Calculated properties

r2SCAN+rVV10 with HSE06 band edges gives Cu_W in tungstenite (WS2) (P6_3/mmc, #194) (remark: less sure for a partly filled d or f shell; this method missed its lab check) a trap level E_t − E_v (0/-) of 0.63 eV and a trap depth E_c − E_t (0/-) of 0.95 eV.

LAK + Boltzmann transport with a constant mean free path predicts that B32 LiZn (r2SCAN-relaxed structure) (remark: the same calculation in r2SCAN missed its lab check) has a Hall carrier concentration n_H at 295 K (from the magnitude of the mean R_H) of 12.0 ×10²² cm⁻³ and a μ_H(295 K) per nm of mean free path of 0.621 cm2/V·s.

rev-vdW-DF2 predicts that the band of the bend of OH bonded to Si (mixed with the motion of the slab's own bonds; 10 modes per cell) on α-quartz SiO2(10-10) with 7.6 vicinal silanols per nm² (1.3 nm² cell) (remark: such values missed their lab check in r2SCAN+rVV10) has an intensity-weighted harmonic frequency ΣI_iω_i/ΣI_i of 1032 1/cm.

PBE0-D3(BJ)//ωB97X-D3(BJ) gives H atom elimination from WH3 upon gas-phase electron capture to leave the WH2⁻ anion (remark: not checked against measurements) a 0 K thermochemical threshold energy of 2.04 eV.

r2SCAN with semicore states predicts that an O atom (bonded to 2 Ga and 1 Zn at 1.83 to 2.11 Å) in a-InGaZnO (In:Ga:Zn = 1:1:2) (pristine structure from quench run 6) (remark: such values missed their lab check; a learned potential made the glass) has a nuclear quadrupole coupling constant C_Q of ¹⁷O of -4.09 MHz.

r2SCAN ΔSCF predicts that an O atom (neighbours Ga at 1.85 Å (which has 4 O), Ga at 1.96 Å (4 O), In at 2.11 Å (6 O); 3.69 Å from the defect) at interstitial H (charge -1; as H on metal; nearest metals Zn at 1.6 Å, Ga at 1.8 Å, In at 3.1 Å, Ga at 3.2 Å and Ga at 3.2 Å) in a-InGaZnO (In:Ga:Zn = 1:2:1) (remark: not checked against measurements; a learned potential made the glass; usually not the lowest form at this charge; without the cell's charged background, about 0.2 eV higher per unit of positive charge) has a XPS chemical shift ΔE_b of the O 1s level relative to its mean in the defect-free film of -0.72 eV.

ωB97M-V//ωB97X-D3(BJ) predicts that the gas-phase dissociation CHF2OCH3⁻ (in loosely held pieces) → CHF2OCH2 + H⁻ (parent molecule: difluoromethyl methyl ether) (remark: not checked against measurements; the ion is at best metastable) has an energy of dissociation at 0 K of 3.41 eV.

rev-vdW-DF2//r2SCAN+rVV10 gives (cyclopentadienyl)trimethoxohafnium adsorbed on TiN(111) surface with a full O monolayer at bulk-continuation N sites, one in three O present as O-H (A = 0.93 nm² per cell) (remark: not checked against measurements; crowded by its periodic images) a non-dissociative adsorption energy (negative if bound) of -1.35 eV.